Computed values

With RPBE, we obtain for alpha-Al3Y (remark: not checked against measurements) a ρ₀λ product along a (constant mean free path approximation) of 26.1 ×10⁻¹⁶ Ω m², a ρλ along the c axis at constant λ of 11.2 ×10⁻¹⁶ Ω m² and a (ρ₀λ)_avg, average over transport directions, constant mean free path of 18.1 ×10⁻¹⁶ Ω m².
With DFT (r2SCAN), we obtain for Li2BaMg2Ge2 [R-3m] (r2SCAN structure) (remark: its Fermi surface is small, so slight doping could change this greatly) a ρ₀λ product along a (constant mean free path approximation) of 296 ×10⁻¹⁶ Ω m², a ρλ along the c axis at constant λ of 326 ×10⁻¹⁶ Ω m² and a resistivity-mean free path product ρλ in the constant-λ approximation (from the orientationally averaged conductivity) of 306 ×10⁻¹⁶ Ω m².
With DFT-PBEsol, we obtain for LaCuSb2 [P4/nmm] (structure optimized with r2SCAN) (remark: without dispersion, so weakly bound layers or chains may lie too far apart) a ρ₀λ product along a (constant mean free path approximation) of 15.1 ×10⁻¹⁶ Ω m², a ρλ along the c axis at constant λ of 107 ×10⁻¹⁶ Ω m² and a resistivity-mean free path product ρλ in the constant-λ approximation (from the orientationally averaged conductivity) of 21.2 ×10⁻¹⁶ Ω m².
Calculations on LuNiPb [P-62m] (structure optimized with r2SCAN) with r2SCAN + spin-orbit coupling yield a ρ₀λ product along a (constant mean free path approximation) of 63.7 ×10⁻¹⁶ Ω m², a ρλ along the c axis at constant λ of 11.1 ×10⁻¹⁶ Ω m² and a resistivity-mean free path product ρλ in the constant-λ approximation (from the orientationally averaged conductivity) of 24.7 ×10⁻¹⁶ Ω m².
With r2SCAN + spin-orbit coupling, we obtain for cobalt diantimonide [Pnnm] (r2SCAN-optimized geometry with lattice parameters c < a < b) a ρ₀λ product along a (constant mean free path approximation) of 53.8 ×10⁻¹⁶ Ω m², a ρ₀λ product along b (constant mean free path approximation) of 58.8 ×10⁻¹⁶ Ω m², a ρλ along the c axis at constant λ of 13.3 ×10⁻¹⁶ Ω m² and a resistivity-mean free path product ρλ in the constant-λ approximation (from the orientationally averaged conductivity) of 27.1 ×10⁻¹⁶ Ω m².
With LAK, we obtain for W3CoB3 [Cmcm] (r2SCAN structure, axes a < b < c) a ρ₀λ product along a (constant mean free path approximation) of 17.1 ×10⁻¹⁶ Ω m², a ρ₀λ product along b (constant mean free path approximation) of 25.7 ×10⁻¹⁶ Ω m², a ρλ along the c axis at constant λ of 13.2 ×10⁻¹⁶ Ω m² and a resistivity-mean free path product ρλ in the constant-λ approximation (from the orientationally averaged conductivity) of 17.3 ×10⁻¹⁶ Ω m².
Calculations on potassium-intercalated graphite (KC8) (relaxed using the r2SCAN functional, a the shortest axis and c the longest) with LAK yield a ρ₀λ product along a (constant mean free path approximation) of 14.6 ×10⁻¹⁶ Ω m², a ρ₀λ product along b (constant mean free path approximation) of 14.6 ×10⁻¹⁶ Ω m², a ρλ along the c axis at constant λ of 148 ×10⁻¹⁶ Ω m² and a resistivity-mean free path product ρλ in the constant-λ approximation (from the orientationally averaged conductivity) of 20.8 ×10⁻¹⁶ Ω m².
Calculations on ZrNiAl-type YPdAl (structure optimized with r2SCAN) with LAK yield a ρ₀λ product along a (constant mean free path approximation) of 18.5 ×10⁻¹⁶ Ω m², a ρλ along the c axis at constant λ of 8.11 ×10⁻¹⁶ Ω m² and a resistivity-mean free path product ρλ in the constant-λ approximation (from the orientationally averaged conductivity) of 13.0 ×10⁻¹⁶ Ω m².
With LAK, we obtain for ZrHg3 [Pm-3m] (r2SCAN structure) (remark: the lattice has imaginary phonons at 295 K in one or more functionals) a ρ₀λ product (constant mean free path approximation) of 11.3 ×10⁻¹⁶ Ω m².
Calculations on BaPdSn3 [I4mm] (structure optimized with r2SCAN) with DFT-PBEsol yield a ρ₀λ product along a (constant mean free path approximation) of 17.3 ×10⁻¹⁶ Ω m², a ρλ along the c axis at constant λ of 25.3 ×10⁻¹⁶ Ω m² and a resistivity-mean free path product ρλ in the constant-λ approximation (from the orientationally averaged conductivity) of 19.3 ×10⁻¹⁶ Ω m².
With TASK, we obtain for fcc iridium (remark: not checked against measurements) a ρ₀λ product (constant mean free path approximation) of 3.71 ×10⁻¹⁶ Ω m².
Calculations on Pt3Ge2 [Cmcm] (DFT-r2SCAN optimised structure, a0 < c0 < b0) with LAK yield a ρ₀λ product along a (constant mean free path approximation) of 9.27 ×10⁻¹⁶ Ω m², a ρ₀λ product along b (constant mean free path approximation) of 15.9 ×10⁻¹⁶ Ω m², a ρλ along the c axis at constant λ of 16.4 ×10⁻¹⁶ Ω m² and a resistivity-mean free path product ρλ in the constant-λ approximation (from the orientationally averaged conductivity) of 13.0 ×10⁻¹⁶ Ω m².
With LAK, we obtain for YMgAg [P-62m] (structure optimized with r2SCAN) a ρ₀λ product along a (constant mean free path approximation) of 20.5 ×10⁻¹⁶ Ω m², a ρλ along the c axis at constant λ of 8.92 ×10⁻¹⁶ Ω m² and a resistivity-mean free path product ρλ in the constant-λ approximation (from the orientationally averaged conductivity) of 14.3 ×10⁻¹⁶ Ω m².
Calculations on Cu2ScAl [Fm-3m] (r2SCAN structure) with hybrid DFT (HSE06) yield a ρ₀λ product (constant mean free path approximation) of 13.4 ×10⁻¹⁶ Ω m².
With DFT (r2SCAN), we obtain for PbTaSe2 [P-6m2] (r2SCAN structure) (remark: the lattice has imaginary phonons at 295 K in one or more functionals) a ρ₀λ product along a (constant mean free path approximation) of 14.8 ×10⁻¹⁶ Ω m², a ρλ along the c axis at constant λ of 52.1 ×10⁻¹⁶ Ω m² and a resistivity-mean free path product ρλ in the constant-λ approximation (from the orientationally averaged conductivity) of 19.5 ×10⁻¹⁶ Ω m².
With DFT (r2SCAN), we obtain for rocksalt scandium monoselenide (structure optimized with r2SCAN) (remark: the lattice has imaginary phonons at 295 K in one or more functionals) a ρ₀λ product (constant mean free path approximation) of 9.57 ×10⁻¹⁶ Ω m².
With LAK, we obtain for Ba2Bi [I4/mmm] (structure optimized with r2SCAN) (remark: without dispersion, so weakly bound layers or chains may lie too far apart) a ρ₀λ product along a (constant mean free path approximation) of 39.6 ×10⁻¹⁶ Ω m², a ρλ along the c axis at constant λ of 732 ×10⁻¹⁶ Ω m² and a resistivity-mean free path product ρλ in the constant-λ approximation (from the orientationally averaged conductivity) of 57.9 ×10⁻¹⁶ Ω m².
Calculations on LuCd2 [P6/mmm] (structure optimized with r2SCAN) with r2SCAN + spin-orbit coupling (remark: the lattice has imaginary phonons at 295 K in one or more functionals) yield a ρ₀λ product along a (constant mean free path approximation) of 13.2 ×10⁻¹⁶ Ω m², a ρλ along the c axis at constant λ of 7.67 ×10⁻¹⁶ Ω m² and a resistivity-mean free path product ρλ in the constant-λ approximation (from the orientationally averaged conductivity) of 10.6 ×10⁻¹⁶ Ω m².
Calculations on beta′-AgZn [Pm-3m] with r2SCAN + spin-orbit coupling (remark: not checked against measurements) yield a ρ₀λ product (constant mean free path approximation) of 8.16 ×10⁻¹⁶ Ω m².
With LAK, we obtain for LuNi4B [P6/mmm] (r2SCAN structure) a ρ₀λ product along a (constant mean free path approximation) of 22.3 ×10⁻¹⁶ Ω m², a ρλ along the c axis at constant λ of 8.92 ×10⁻¹⁶ Ω m² and a resistivity-mean free path product ρλ in the constant-λ approximation (from the orientationally averaged conductivity) of 14.9 ×10⁻¹⁶ Ω m².
Calculations on HfRh3 [Pm-3m] with hybrid DFT (HSE06) (remark: not checked against measurements) yield a ρ₀λ product (constant mean free path approximation) of 8.06 ×10⁻¹⁶ Ω m².
With hybrid DFT (HSE06), we obtain for SrHg2 [Imma] (relaxed using the r2SCAN functional, a the shortest axis and c the longest) a ρ₀λ product along a (constant mean free path approximation) of 18.5 ×10⁻¹⁶ Ω m², a ρ₀λ product along b (constant mean free path approximation) of 17.2 ×10⁻¹⁶ Ω m², a ρλ along the c axis at constant λ of 19.1 ×10⁻¹⁶ Ω m² and a resistivity-mean free path product ρλ in the constant-λ approximation (from the orientationally averaged conductivity) of 18.2 ×10⁻¹⁶ Ω m².
With LAK, we obtain for Ca2Cu2Ga [Immm] (r2SCAN structure, axes a < b < c) a ρ₀λ product along a (constant mean free path approximation) of 10.7 ×10⁻¹⁶ Ω m², a ρ₀λ product along b (constant mean free path approximation) of 16.3 ×10⁻¹⁶ Ω m², a ρλ along the c axis at constant λ of 37.2 ×10⁻¹⁶ Ω m² and a resistivity-mean free path product ρλ in the constant-λ approximation (from the orientationally averaged conductivity) of 16.5 ×10⁻¹⁶ Ω m².
With r2SCAN + spin-orbit coupling, we obtain for C15 ZrW2 (structure optimized with r2SCAN) a ρ₀λ product (constant mean free path approximation) of 15.5 ×10⁻¹⁶ Ω m².